Ca3Co4Ga2 (C2/m), (010) surface, 4.1 Å film by PBEsol+DMFT -> maximum long-time d-shell magnetic moment in the paramagnetic phase 1.028 Bohr magnetons, instantaneous d-shell moment (maximum over sites) 1.601 Bohr magnetons, quasiparticle mass enhancement 3.287
SeTeZr (P6_3mc), atomically thin sheet, 3 layers by DFT (LDA) -> density of electronic states g(E) within roughly 0.2 eV on either side of the Fermi level 0.240 states/eV per atom
Al2As3In2Sb (P3m1), Bi at the Sb position (Bi_Sb), 1 in 4 by r2SCAN+rVV10 -> substitution energy 0.60 eV
Sc6Sn2Si (P31m), Y substituting for Sc (12-fold site), 1 in 18 by DFT-HSE06 -> substitution energy 0.43 eV